Calculated properties

crystal, space group, system, method, remark, result
monoclinic ZrO2, P21/c, C on O's site next to Nb on Zr's site, DFT (r2SCAN), the host may rearrange around C_O–Nb_Zr(+5); C_O–Nb_Zr(+5) may not be converged, metastable (6+/5+) transition level above the valence band 0.81 eV; metastable (5+/4+) transition level above the valence band 1.61 eV
Sr0.267Y0.733Ge, "Cmcm, no. 63", random-alloy phase, DFT (r2SCAN), -, E_form -0.85 eV per atom
(1 1 0) O7Sc2Zr2 surface, "C2/m, no. 12", "top layer O, then O and Sc, from the bulk band edges", hybrid DFT (HSE06), -, electron affinity (EA) 2.54 eV
(10-14) O3SrTi surface, "R-3c, no. 167", "top layer O, then SrTiO", DFT (r2SCAN), -, direction-averaged surface stress (tensile positive) -0.1 N/m
SrGa2O4, P21/c, "(010) surface, ending in O over 2 O", DFT (r2SCAN), -, surface energy per unit area 1.28 J/m2
CaAu5Zn, I-4m2, "(101) surface, ending in Zn over 2 Au", DFT (r2SCAN), -, E_vac − EF 4.48 eV
(0 0 1) MnNbP surface, "Pnma, no. 62", "top layer Mn, then P", DFT (r2SCAN), -, surface energy per unit area 2.03 J/m2
(1 1 0) CaGa surface, "Cmcm, no. 63", "top layer Ca, then Ga", DFT (r2SCAN), -, direction-averaged surface stress (tensile positive) 1.0 N/m
(1 1 2) tetragonal GeMn3 surface, -, "top layer GeMn3, then GeMn3", DFT (r2SCAN), -, μ_loc (topmost Mn atoms) 3.78 Bohr magnetons
Cu0.5Ni0.5WO4, "P2/c, no. 13", random-alloy phase, r²SCAN+U, -, mean Ni–O NN distance 2.07 Å; mean Cu–O NN distance 2.08 Å
Ca6HfO8, Fm-3m, La on Ca's site, r²SCAN with HSE06 band edges, further charges may be stable, N_unpaired (q = +1) 0.00; N_unpaired (q = 0) 1
BaBi2O6, P-31m, "(10-10) surface, ending in half a plane of BaO2 over Bi", DFT (r2SCAN), -, ESS − EV (filled surface states) 0.43 eV; direction-averaged surface stress (tensile positive) 0.2 N/m
(10-11) Ga2Hf5N3 surface, "R-3m, no. 166", "top layer Ga, then Hf, Hf, N, N and Hf", DFT (r2SCAN), -, E_vac − EF 3.65 eV
(10-11) Ni5Pr surface, "P6/mmm, no. 191", "top layer a half layer of Ni, then Ni and Ni and, on the other side, top layer a half layer of Ni, then PrNi2", DFT (r2SCAN), -, mean surface energy γ 2.01 J/m2; azimuthally averaged mean surface stress (tensile > 0) 1.6 N/m
β-Ga2O3, -, "vacancy-mediated Ti diffusion on the Ga sublattice, q = -2", DFT (r2SCAN), this method missed its lab check, [0 1 0] migration barrier 2.47 eV
wurtzite GaP, "P6_3mc, no. 186", interstitial Ga (Ga_i), DD-RSH-CAM, further charges may be stable, (2+/+) double donor level above the valence band 0.00 eV; (2+/+) double donor level below the conduction band 2.29 eV; (+/0) donor level above the valence band 2.27 eV; donor ionization energy (+/0) 0.02 eV
(0 0 1) Gd2O7V2 surface, "C2, no. 5", "top layer O, then V, from the bulk band edges", r²SCAN+U, -, electron affinity (EA) 6.05 eV
T2-Al2C2Mg, -, C-on-Al antisite (CAl), r²SCAN with HSE06 band edges, -, "E_ZPL (hole capture, initial charge 0) 1.68 eV; lattice relaxation energy for hole capture by the 0 charge state 0.35 eV; avg. phonon energy (h⁺ capture at q = 0) 75 meV; Huang–Rhys factor S (lower bound, hole capture, q = 0) 4.7; classical activation barrier to radiationless hole capture at a centre of charge 0 1.24 eV; emission maximum assuming radiative hole capture by a center of charge 0 1.33 eV"
La2AgSi2, C2/m, "(20-1) surface, ending in Si over La", DFT (r2SCAN), -, out-of-plane displacement of outer silicon atoms (positive away from the slab centre) -0.52 Å
Zr5Ge0.75Pt2.25, P63/mcm, random alloy, DFT (r2SCAN), -, mean Zr–Ge NN distance 2.89 Å; mean Zr–Pt NN distance 2.90 Å; mean separation between nearest-neighbor germanium atoms 3.36 Å; mean Ge–Pt NN distance 3.42 Å; mean separation between nearest-neighbor platinum atoms 3.16 Å
CsF·2H2O, "Pmc2_1, no. 26", -, r²SCAN+rVV10, -, E above hull 7 meV atom⁻¹; crystal binding energy relative to isolated atoms 3.63 eV per atom; density 2.89 g/cm³
ErPtSb, F-43m, "(100) surface, ending in Pt over ErSb, from the bulk band edges", DFT (r2SCAN), 4f levels left out, ionization energy 4.16 eV
NiCoTe2, P-4m2, -, r²SCAN+rVV10, -, exfoliation energy 32.7 meV Å⁻²; E_exfoliation 117 meV atom⁻¹; monolayer DOS at EF 0.51 per eV per atom; monolayer WF 4.55 eV; layer thickness d (between outermost atomic centres) 3.39 Å
hexagonal GaTe, -, "H interstitial (H_i), at the allowed chemical potentials that minimize its formation energy", r²SCAN+rVV10 with HSE06 band edges, -, E_form (EF at midgap) 1.59 eV
zinc blende CSi, -, P–C defect pair (PSi–CSi), hybrid DFT (HSE06), -, spin magnetic moment in the +1 charge state 0 Bohr magnetons
ordered In0.75Al0.25As, "P-43m, no. 215", "Sn substitutional on In (SnIn), at the allowed chemical potentials that minimize its formation energy", r²SCAN+rVV10 with HSE06 band edges, further charges may be stable, "defect formation energy ΔHD,q (q = +1, EF = EV) -0.63 eV; defect formation energy ΔHD,q (q = 0, EF = EV) 0.40 eV"
stannite Cu2HgGeS4, I-42m, "(101) surface, ending in half a plane of Hg over S, from the bulk band edges", hybrid DFT (HSE06), -, ionization energy 5.53 eV
(1 0 0) O9P3Y surface, "P2_1/m, no. 11", "top layer O, then 5 O, from the bulk band edges", DFT (r2SCAN), -, electron affinity (EA) 1.92 eV
BiO3Y, "R3c, no. 161", Fe substitutional on Y (FeY), r²SCAN with HSE06 band edges, further charges may be stable, N_unpaired (q = +2) 3; N_unpaired (q = 0) 5; N_unpaired (q = -1) 4; N_unpaired (q = -3) 4
ordered Mg0.5Zn0.5Se, "Cm, no. 8", "N substitutional on Se (NSe), Wyck. 2a, frac. coords. 0.44 0 0.8, most defect-favoring growth limit", r²SCAN+rVV10 with HSE06 band edges, further charges may be stable, "defect formation energy ΔHD,q (q = +1, EF = EV) 3.07 eV; defect formation energy ΔHD,q (q = 0, EF = EV) 2.49 eV; defect formation energy ΔHD,q (q = -1, EF = EV) 2.98 eV"
(10-10) LaMg2P3Zn surface, "P6_3/mmc, no. 194", "top layer Mg2P (out of Mg2ZnP3), then ZnP2 (out of Mg2ZnP3) and 2 La", DFT (r2SCAN), -, ESS − EV (filled surface states) 0.25 eV; direction-averaged surface stress (tensile positive) 0.4 N/m
Ba11In6O3, "I4/mcm, no. 140", "neutral vacancy on the In sublattice (VIn), In-rich environment, lattice site 8h, frac. coords 0.07 0.57 0", DFT (r2SCAN), -, formation enthalpy 1.61 eV